{"compound": "ordered Mg₀.₂₅Cd₀.₅Zn₀.₂₅S(010) surface", "space_group": "Cm", "system": "4.0 Å thick film", "method": "PBEsol+D3", "theoretical band gap [eV]": 3.1}
{"compound": "LaYO3", "space_group": "P3m1", "system": "(11-20) surface, 5.7 Å film", "method": "GGA-PBEsol", "specific surface energy [J m-2]": 1.3}